DFT results

We ran PBEsol+D3(BJ) on monoclinic AlNO4 (space group P21, monoclinic) (remark: doubtful: it includes the strain energy of another functional's geometry) and found that its formation energy is -1.13 eV/atom.
We ran DD-r²SCANH on orthorhombic CsH2I (space group Pmmn, orthorhombic) and found that its calculated smallest direct gap is 7.142 eV.
We ran HSE06 on CsErS2 (space group R-3m) (+2.4% biaxial strain in the (0001) plane) and found that its magnetic moment is 0.75 μB/atom.
When SrCuAg (space group P-6m2) is calculated with PBEsol (remark: without LO-TO splitting), the highest zone-center phonon is 171 cm-1.
We ran r2SCAN on tetragonal MgPd3Sc2 (space group P4/mmm, tetragonal) (uniaxial strain ∥ [110]: +3.6%, transverse dimensions constant) (remark: doubtful) and found that its density of states within about 0.2 eV of the Fermi level is 0.471 states/eV per atom.
When δ′-NNb ((11-20) biaxial strain, ε = -0.5%) is calculated with HSE06, the lowest optical phonon at the zone centre (negative if imaginary) is 184.3 cm⁻¹.
When monoclinic K2Mg2S4Sr (space group C2/m, monoclinic) is calculated with r2SCAN, the lowest optical phonon at the zone centre (negative if imaginary) is 53.95 cm⁻¹.
When 15R-ZnS (space group R3m) is calculated with PBEsol, the calculated band gap is 2.14 eV. Experiment gives ZnS (phase not stated) a band gap of 3.66 eV (direct, bulk).
We ran PET-MAD-S 1.6 (machine-learned potential) on tetragonal Ag4Ti3Zr (space group P4mm, tetragonal) and found that its elastic constant C44 is 81.48 GPa, its Poisson's ratio (Hill average) is 0.326, its longitudinal speed of sound in a polycrystal is 4.825 km/s, its transverse speed of sound in a polycrystal is 2.450 km/s and its elastic Debye temperature is 313.2 K.
We ran PBEsol on monoclinic AlMgN3Si (space group P21, monoclinic) and found that its volume is 10.6 Å³/atom.
When tetragonal Ba2BeN2 (space group I4/mmm, tetragonal) ([100] axis strained uniaxially by -1.5%) is calculated with evGW0@r²SCAN, the calculated smallest direct gap is 1.744 eV.
We ran PET-OMat-S (machine-learned potential) on tetragonal AsCa4Cd (space group P4/mmm, tetragonal) and found that its shear modulus (Hill average) is 11.21 GPa, its Young's modulus (Hill average) is 29.66 GPa, its elastic constant C11 is 38.45 GPa, its elastic constant C12 is 30.34 GPa, its elastic constant C13 is 15.41 GPa and its elastic constant C33 is 51.62 GPa.
We ran TASK on tetragonal AgBiF4 (space group P4/mmm, tetragonal) (remark: doubtful) and found that its hole mass (harmonic mean over directions) is 6.655 m_e.
When YBiO2I2 (space group P4mm) (+3% biaxial strain in the (001) plane, other dimensions held) is calculated with G0W0+BSE, the refractive index at 589 nm with excitons is 2.527.
When orthorhombic BrClLuO2Sc (space group Pmm2, orthorhombic) is calculated with r2SCAN, the calculated band gap is 4.07 eV.
We ran PBEsol+D3(BJ) on monoclinic CaIn4MgO8 (space group Pm, monoclinic) (remark: doubtful: it relaxed to a cell whose proportions differ from the given one's by over 8%) and found that its hole mass (harmonic mean over directions) is 2.916 m_e and its energy of mixing from CaIn2O4 and MgIn2O4 in the P21/m structure is 35.70 meV/atom.
When trigonal AlAs2In5P4 (space group P3m1, trigonal) is calculated with LDA (remark: doubtful: the gap is so narrow that the bands may be inverted), the hole mass (harmonic mean over directions) is 0.087 m_e.
We ran HSE06 on Hg4SiGe3Te4 (space group P3m1) (-1.5% biaxial strain in the (0001) plane) and found that its volume is 28.8 Å³/atom.
When La2TaNbO8 (space group Cm) is calculated with HSE06, the calculated band gap is 4.50 eV.
When hexagonal RuTe2Ti6 (space group P-62m, hexagonal) is calculated with r2SCAN, the calculated band gap is 0.00 eV.
When tetragonal Cd3Cl4HgTl4 (space group I-42m, tetragonal) ((001) biaxial strain, ε = +2.4%) is calculated with optB88-vdW (remark: doubtful), the density of states within about 0.4 eV of the Fermi level is 0.096 states/eV per atom.
We ran AM05 on orthorhombic O8SiSn3 (space group Immm, orthorhombic) and found that its hole mass (harmonic mean over directions) is 1.371 m_e.
We ran PBEsol on chalcopyrite AgAlSe2 (space group I-42d) (remark: doubtful) and found that its static dielectric constant is 9.5.
When L12-ordered CrPt3 ((001) biaxial strain, ε = +1.5%) is calculated with LAK, the calculated band gap is 0.00 eV.
When Cs2HgPbS4 (space group C2) is calculated with PET-OMat-S (machine-learned potential), the bulk modulus is 18 GPa.
When ZrIr2Zn (space group P4/mmm) (-0.75% biaxial strain in the (110) plane) is calculated with PBEsol, the density of states within about 0.2 eV of the Fermi level is 0.220 states/eV per atom, the mean Fermi velocity is 5.736 10⁵ m/s, the energy relative to the unstrained cell is 2.357 meV/atom and the mean in-plane stress, positive in tension is -3.221 GPa.
When monoclinic AsGe5Nb3 (space group C2, monoclinic) is calculated with r2SCAN, the volume is 16.2 Å³/atom.
We ran DD-RSH-CAM on orthorhombic CaSeTe4Zn4 (space group Imm2, orthorhombic) and found that its calculated band gap is 2.39 eV.
When rhombohedral F3Na3O3W (space group R3, rhombohedral) is calculated with r²SCAN+D3(BJ), the volume is 12.9 Å³/atom.
When tetragonal Mo8Ta (space group I4/mmm, tetragonal) (1.5 GPa) is calculated with r2SCAN, the change in volume is -0.555 %.
We ran HSE06 on triclinic Se3SiTl2 (space group P-1, triclinic) ((001) biaxial strain, ε = -1.6%) and found that its longest distance from Si to its first shell of neighbours is 2.321 Å and its strain normal to the (001) plane is 0.879 %.
We ran PBEsol on tetragonal AgNbTa (space group P4/nmm, tetragonal) and found that its resistivity at 300 K is 19.9 μΩ cm.